Computed values

crystal	space group	case	functional	remark	result
Ca/Nb co-substituted wurtzite GaN with cation-site fractions of 25% Ca and 12.5% Nb	-	fully relaxed Ga30Ca12Nb6N48 supercell, one special quasi-random structure	HSE06	not checked against measurements; functionals disagree widely	thickness coupling coefficient kt² 0.1 %
reaction Mo((CH3)3CN)2(N(CH3)2)2* + H* → Mo((CH3)3CN)2(N(CH3)2)* + HN(CH3)2* on Mo/Si-terminated tetragonal MoSi2(110)	-	-	harmonic transition-state theory on rev-vdW-DF2	this method missed its lab check on barriers	log10 of the forward rate constant in s⁻¹ at 200 °C, per site at unit coverages 2.7; log10 of the forward rate constant in s⁻¹ at 300 °C, per site at unit coverages 4.8; log10 of the forward rate constant in s⁻¹ at 400 °C, per site at unit coverages 6.2; lg(k_rev/s⁻¹) at 300 °C, site-normalised, unit coverages -6.2
bare (001) face of tetragonal-phase SrTiO3, terminated by a SrO plane	-	etch step SF6(g) → 2 F (each on 2 Sr) + SF4 (on 1 Sr), where the SF4 is held only through its F, with no bond from its S to the surface (SF6 breaking its S-F bond), surface unit cell of 1.21 nm²	HSE06-D3(BJ)//r²SCAN+rVV10	not checked against measurements; a spin crossing wasn't calculated	Ea from the adsorbed state 1.03 eV; transition-state energy relative to the separated reactants 0.72 eV; reverse reaction barrier 0.53 eV; max_(i<j) (Ej − Ei) along the reaction path 1.03 eV
amorphous InGaZnO4 surface model (OH coverage = 6.9 nm⁻²)	-	band of the bend of OH bonded to In and Zn (the lower in wavenumber of 2 such; one mode per cell) at the reacting site after the step O-H* + O-AlMe2* → (O)2AlMe* + CH4 (earlier: AlMe3 monomer binds at O-H and loses Me as CH4), 1.2 nm² supercell	rev-vdW-DF2	such values missed their lab check in r2SCAN+rVV10; one small patch, and a learned potential made the glass; the product may have lower forms; less sure, as it couples to atoms that were held	ω_harm 669 cm⁻¹
SF6/monolayer WS2, freestanding	-	associative (non-dissociative) adsorption at 0.72 nm⁻²	ωB97M-V//r²SCAN+rVV10	not checked against measurements	adsorption energy (negative if bound) -0.25 eV
polar orthorhombic (Pca21) ZrO2 with Ti on 12.5% of the cation sites	-	clamped to the polar phase's (111) plane at +2% biaxial strain, in its own lowest orientation, one quasi-random Zr28Ti4O64 cell	LDA	not checked against measurements; the best-oriented polar phase is strongly distorted	smallest of the three pseudocubic lattice parameters 4.999 Å; second-longest pseudocubic lattice parameter 5.030 Å; pseudocubic long-axis length 5.254 Å
amorphous GaZnO_x (Ga/Zn = 1/5)	-	O vacancy with one H 3.4 Å away (charge 0; as H on metal; the missing O was bonded to 1 Ga and 3 Zn; the metals nearest to the vacant site are Ga at 1.6 Å, Zn at 1.9 Å, Zn at 2.4 Å, Zn at 2.5 Å and Zn at 3.3 Å)	HSE06 on r²SCAN geometries	not checked against measurements; a learned potential made the glass; the structure isn't a minimum in HSE06; this form is never the stable one in HSE06	overall ESR hyperfine broadening from In, Ga and H nuclei (standard deviation σ) 51.9 mT; RMS field spread σB of the whole In, Ga and H EPR hyperfine pattern about its center of gravity (largest single-nucleus contribution excluded) 0.2 mT; spin participation number divided by the number of atoms in the cell (N ≈ 150) 0.046
amorphous InGaO_x (In/Ga = 2/1)	-	In atom (neighbours O at 2.10, 2.11, 2.17, 2.43, 2.44 and 2.55 Å; H at 1.96 Å; nearest metal Ga at 3.20 Å; 1.96 Å from the defect) at interstitial H (charge -1; as H on metal; nearest metals In at 2.0 Å, In at 2.0 Å, Ga at 3.0 Å, Ga at 3.2 Å and In at 3.5 Å)	r²SCAN	such values missed their lab check, which had only other elements; a learned potential made the glass; usually not the lowest form at this charge; includes a lasting rearrangement of the glass; the sign means little, as η is near 1	quadrupole coupling constant C_Q of ¹¹⁵In -225 MHz; EFG asymmetry parameter η 0.90
Si3Ge (P-4m2) doped with nitrogen to 2.5×10²⁰ cm⁻³ (0.694% of the silicon sites)	-	ordered alloy, neutral dopants repeated periodically, site with 4 Si neighbors, r2SCAN lattice constants of the undoped host, site symmetry m (Cs), SOC neglected	TASK on r²SCAN geometries	not checked against measurements; one dopant per cell can't show mixed charge states	number of free carriers each dopant contributes to the host bands 0.00
hydroxyl-covered β-Ga2O3(010) surface bearing 5.8 terminal and 5.8 bridging OH groups nm⁻²	-	reaction O-H* + In(acac)3 → O-In(acac)2* + Hacac (first ligand exchange), surface cell area 1.37 nm²	HSE06-D3(BJ)//r²SCAN+rVV10	not checked against measurements; a bond of the adsorbed molecule has already changed	adsorption energy of the reactant before it reacts (negative values mean binding) -2.14 eV
the gas-phase ligand exchange SiH3N(CH3)2 + SiF4 → SiH2FN(CH3)2 + SiHF3	-	-	PW6B95-D3(BJ)//ωB97X-D3(BJ)	not checked against measurements	reaction enthalpy ΔHr (298 K) -15.3 kJ mol⁻¹
wurtzite (B4) ZnO with a bare (10-10) surface	-	I atom (in H2ISi; bonded to Si, and to Zn of the surface) of reacted SiH2I2 (split into H2ISi (on O and Zn) and I (on Zn)), at a coverage of 0.75/nm²	r²SCAN ΔSCF on r²SCAN+rVV10 geometries	not checked against measurements; other products may be lower	ΔBE(I 3d5/2) vs. I bonded to Si in SiH2I2(g) -0.81 eV; ΔBE_initial(I 3d5/2) vs. I bonded to Si in SiH2I2(g) 0.60 eV; final-state component ΔE_final of the I 3d5/2 shift from I bonded to Si in SiH2I2 gas -1.41 eV
m-ZrO2	-	substitutional Ti on the Zr site next to the O self-interstitial (Ti(Zr)–O(i)), charge -2, atom: O with 3 Zr at 2.07 to 2.20 Å and 5 O at 2.38 to 2.63 Å, part of the defect	r²SCAN ΔSCF	such values missed their lab check	O 1s core-level shift with respect to the site-averaged pristine bulk value -1.30 eV; initial-state contribution to the O 1s core-level shift relative to the average over O sites in the perfect crystal -1.13 eV; final-state contribution to the O 1s core-level shift relative to the average over O sites in the perfect crystal -0.17 eV
interstitial H near the interface of Al2O3 on Al0.25Ga0.75N(0001)	-	4.6 Å into the amorphous Al2O3 from interface 2, the N face, (000-1), of Al0.25Ga0.75N against Al2O3, bonded to 1 O at charge +1, bonded to 2 Al at charge -1	HSE06	one site in one model; its depth differs with its charge; this method missed its lab check	effective correlation energy U (negative for negative-U behavior), charge state 0 -3.49 eV
tantalum nitride (TaN)	P-62m, no. 189	substitutional Ru on the N site (Ru(N))	PBEsol on r²SCAN geometries	not checked against measurements; may not be converged with the cell's size	defect formation energy of dissolved Ru, chemical potentials set by bulk Ru and N2 8.00 eV
CH3N(CH3)CH2C(CH3)O on Al/Ni-terminated NiAl(110) + 2.4 dmap/nm² precoverage	-	1.64 nm² cell, dmap: 1-dimethylamino-2-propoxide	r²SCAN+rVV10//rev-vdW-DF2	the same calculation in rev-vdW-DF2 missed its lab check on clean surfaces; the layer has a lower arrangement that the search missed; the clean surface's cell may differ in width; it binds differently on the clean surface	coverage-induced change in adsorption energy from the clean surface (positive if weaker) 1.35 eV